Computed values

crystal  symmetry  case  method  remark  result
an extra Pd atom in amorphous HfO2  -  charge 0, mean over cells  r2SCAN  not checked against measurements; a learned potential made the glass; may be too low, as a lower state was found  E_m for migration 10 Å away from the lowest-energy site 2.43 eV
bare Mo(110)  -  band of the rock of CH3 bonded to Al (the lower in wavenumber of 2 such; one mode per cell) at the reacting site after the step AlHMe2 → AlMe2* + H*, 1.1 nm² cell  PBEsol  not checked against measurements; the product may have lower forms  absolute IR intensity A per cell (E-field perpendicular to the surface) 0.1 km/mol
monoclinic Ga2O3  -  Fe interstitial, charge state +3, 5 unpaired electrons  r2SCAN  -  distance between Fe and its 2 nearest O neighbours 1.85 Å; radial force constant k_r between Fe and each of its 2 nearest O neighbours 13.9 eV/Å²; Fe–O distance (3rd nearest O atom) 1.95 Å; k_stretch(Fe–O) for the 3rd nearest O 7.6 eV/Å²; interatomic distance r(Fe–O) to the 4th closest O atom 2.08 Å; k_stretch(Fe–O) for the 4th nearest O 2.3 eV/Å²
HfO2/SiO2 on Si(001)  -  O atom (bonded to 3 Hf at 2.02 to 2.35 Å; 1.8 Å from the defect's centre; 4.9 Å into the amorphous HfO2 from the SiO2/HfO2 interface nearest the channel's lower face) at an O vacancy (charge +2; 4.5 Å into the amorphous HfO2 from the SiO2/HfO2 interface nearest the channel's upper face) in a stack  HSE06 ΔSCF  atoms' shifts narrowly missed their lab check; one small model of the interface; includes a wider rearrangement of the stack; a final state kept from drawing electrons into an empty level; includes this model's interface dipole  O 1s BE shift vs. the mean BE inside defect-free a-SiO2 on the channel's top surface -1.57 eV
Ta in place of one Si atom 5.4 Å below the Sc-terminated ScSi(010) surface  -  axes c < a < b  r2SCAN+rVV10 on rescaled rev-vdW-DF2 geometries  the same calculation in rev-vdW-DF2 missed its lab check on pure metals; run without spin, though it may be magnetic  energy to replace one silicon atom with tantalum using the elemental solids as reservoirs 4.16 eV
cyclo[C(CH3)(SiCl3)CHCHCHCH]* → cyclo[C(CH3)(SiCl2)CHCHCHCH]* + Cl* on the Si-terminated HfSi(210) surface (b < c < a setting)  -  -  harmonic transition-state theory on optB88-vdW//rev-vdW-DF2  the same calculation in rev-vdW-DF2 missed its lab check on barriers  200 °C forward rate constant, log10(k/s⁻¹) 5.2; 300 °C forward rate constant, log10(k/s⁻¹) 6.6; 400 °C forward rate constant, log10(k/s⁻¹) 7.5; lg(k_rev/s⁻¹) at 300 °C, site-normalised, unit coverages -11.4; reactive sticking coefficient at 300 °C (log10) -1.9
loss of one I atom from adsorbed SiClI2 to the surface, forming SiClI* and I*, on Si-terminated Mo5Si3(110)  -  -  optB88-vdW//rev-vdW-DF2  not checked against measurements  reaction energy for separately adsorbed reactants and products -1.03 eV
ZrSiO4  No. 141  Au interstitial, Δμ_i = 0 for all elements, relative to the elemental phases  r2SCAN with HSE06 band edges  a lower state may be missing; not checked against measurements  defect formation enthalpy with the Fermi energy at midgap 6.45 eV; ground-state defect charge for E_F − E_V = E_g/2 1 e